Simulation summary

Compound & Space group & Functional & V/N [Å^3/atom] \\
\hline
Cd3Hg3Se2Te3S & Cm & Stillinger-Weber (force field) & 30.1 \\